## NaZn4As3 (space group R-3m), Li substituting for Zn (4-fold site), 25% Li
PBEsol results
N(E) within ~0.4 eV of EF: 0.291 states/eV per atom

## 3R-MoSSe (space group R3m), sheet, 1 layer
PBE+D3(BJ) results
energy of cleavage: 0.56 J/m²

## ordered Sn0.5Ge0.5O2 (space group Cmmm)
MACE-MPA-0+D3(BJ) (machine-learned potential) results
formation energy from the elements: -1.87 eV per atom

## HfPtS2Se2 (space group Imm2), (110) slab, 5.3 Å thick layer
BLYP results
IP: 5.31 eV

## Ta3NbO10 (space group Pm)
r2SCAN results
mixing energy relative to Ta2O5 and Nb2O5 in the Pbam structure: 0.711 meV atom⁻¹

## NiO (space group P42/mmc)
r2SCAN+rVV10 results
calculated occupied-unoccupied gap: 0.000 eV

## ordered Hf0.5Ti0.5O2, film with its surfaces parallel to the (001) planes, approximately 7 Å thick, indexed in the unit cell of the ordered structure
PBEsol results
IP: 7.21 eV

## Sc3InAlN5 (space group I4mm)
PET-OMat-S (machine-learned potential) results
remark: without LO-TO splitting
top zone-centre optical mode: 757 1/cm

## ordered In3Te3.5Se0.5 (space group R3m), distant dopant pair
r2SCAN+D3(BJ) results
energy of the pair relative to the two isolated defects: -0.026 eV

## Ni2AuSn (space group Cmcm)
PBEsol results
unit-cell parameter a: 6.067 Å
unit cell dimension b: 8.780 Å
c: 4.280 Å
theoretical density: 12.62 g/cm³
average distance from each atom to its closest neighbor: 2.588 Å
minimum interatomic distance: 2.581 Å

## ordered Al0.25In0.75N (space group P-43m)
SevenNet-l3i5 (machine-learned potential) results
Hill shear modulus: 59.73 GPa
E_VRH: 157.3 GPa
mixing energy relative to InN and AlN in the F-43m structure: 29.79 meV atom⁻¹
Poisson's ratio (Voigt–Reuss–Hill average): 0.317
empirically predicted hardness HV: 9.019 GPa
polycrystalline longitudinal sound velocity: 6.043 km s⁻¹

## ordered GaP0.4As0.6 (space group R3m), (11-20) slab, 8.0 Å thick layer
PBE+D3 results
remark: doubtful: it includes the strain energy of another functional's geometry
surface energy γ: 0.83 J/m²